[DFT-r2SCAN] hexagonal GaN, gold in an interstitial position (Au(i)), lowest-energy structure taken separately for each charge (remark: one charge would lose its carrier to a band; not checked against measurements): (+1/0) level relative to the valence band maximum = 2.50 eV, pressure coefficient of ε(+1/0) − EV = 9 meV/GPa, d(EC − ET)/dp, +1/0 level = 26 meV/GPa